| compound | system | theory | remark | result |
|---|---|---|---|---|
| gaseous B(allyl)Cl2 | name: (allyl)dichloroborane | ωB97M-V//ωB97X-D3(BJ) | - | energy of the optimised cation relative to the vertically ionised molecule -0.45 eV |
| gaseous ZnEt2(NH3) | name: amminediethylzinc | ωB97M-V//ωB97X-D3(BJ) | - | energy of the optimised cation relative to the vertically ionised molecule -0.80 eV |
| gaseous HfCl3(NC4H8) | name: trichloro(pyrrolidino)hafnium | ωB97M-V//ωB97X-D3(BJ) | - | energy of the optimised cation relative to the vertically ionised molecule -0.72 eV |
| gaseous AlMe | name: methylaluminium | ωB97M-V//ωB97X-D3(BJ) | - | energy of the optimised cation relative to the vertically ionised molecule -0.06 eV |
| gaseous Si(SH)3 | name: tris(sulfanyl)silicon | ωB97M-V//ωB97X-D3(BJ) | - | energy of the optimised cation relative to the vertically ionised molecule -1.09 eV; anion relaxation energy (E$_{relaxed}$ − E$_{neutral}$ geometry) -0.86 eV |
| gaseous Al(O)H | name: hydridooxoaluminium | ωB97M-V//ωB97X-D3(BJ) | - | energy of the optimised cation relative to the vertically ionised molecule -0.23 eV |
| gaseous SnCp2 | name: bis(cyclopentadienyl)tin | ωB97M-V//ωB97X-D3(BJ) | - | energy of the optimised, rearranged cation relative to the vertically ionised molecule -0.66 eV |
| gaseous WO2Me | name: methyldioxotungsten | ωB97M-V//ωB97X-D3(BJ) | - | energy of the optimised cation relative to the vertically ionised molecule -0.50 eV; anion relaxation energy (E$_{relaxed}$ − E$_{neutral}$ geometry) -0.22 eV |
| gaseous CCl | name: chloromethylidyne radical | ωB97M-V//ωB97X-D3(BJ) | - | energy of the optimised cation relative to the vertically ionised molecule -0.25 eV; anion relaxation energy (E$_{relaxed}$ − E$_{neutral}$ geometry) -0.28 eV |
| gaseous Ti(OH)3 | name: trihydroxotitanium | ωB97M-V//ωB97X-D3(BJ) | - | energy of the optimised cation relative to the vertically ionised molecule -0.36 eV |
| gaseous MoOCl | name: chlorooxomolybdenum | ωB97M-V//ωB97X-D3(BJ) | - | energy of the optimised cation relative to the vertically ionised molecule -0.19 eV |
| gaseous HfCl3(NHtBu) | name: (tert-butylamido)trichlorohafnium | ωB97M-V//ωB97X-D3(BJ) | - | energy of the optimised cation relative to the vertically ionised molecule -0.54 eV; anion relaxation energy (E$_{relaxed}$ − E$_{neutral}$ geometry) -0.54 eV |
| gaseous InHF | name: fluorohydridoindium | ωB97M-V//ωB97X-D3(BJ) | - | energy of the optimised cation relative to the vertically ionised molecule -1.15 eV; anion relaxation energy (E$_{relaxed}$ − E$_{neutral}$ geometry) -0.35 eV |
| gaseous CoCl(tmeda) | name: chloro(tetramethylethylenediamine)cobalt | ωB97M-V//ωB97X-D3(BJ) | an electronic state is unsure | energy of the optimised cation relative to the vertically ionised molecule -0.21 eV |
| gaseous SiH2(SiMe3) | name: dihydrido(trimethylsilyl)silicon | ωB97M-V//ωB97X-D3(BJ) | - | energy of the optimised cation relative to the vertically ionised molecule -0.65 eV; anion relaxation energy (E$_{relaxed}$ − E$_{neutral}$ geometry) -0.60 eV |
| gaseous Co(EtCp) | name: (ethylcyclopentadienyl)cobalt | ωB97M-V//ωB97X-D3(BJ) | - | energy of the optimised cation relative to the vertically ionised molecule -0.04 eV; anion relaxation energy (E$_{relaxed}$ − E$_{neutral}$ geometry) -0.05 eV |